Ag2CuSbSe4 (I-42m)
functional: r²SCAN+rVV10
net spin moment: 0.0 μB per atom

cubic AlCrFe2(331) slab (F-43m)
functional: r²SCAN
surface energy: 2.3 J m⁻²

tetragonal Ag2KAsO4 (I-42m)
functional: r²SCAN
r2SCAN electronic dielectric constant: 3.77

monoclinic VCaOS2 (C2/m)
functional: r²SCAN+rVV10
density ρ: 3.55 g/cc
decomposition energy (negative if stable): 67 meV/atom
energy of cohesion: 5.29 eV per atom
N(E_F): 0.16 per eV per atom